[r2SCAN meta-GGA] MgLaCuZn in F-43m, Ca substituting for Mg, 1 in 8 (remark: doubtful): substitution energy = 0.3 eV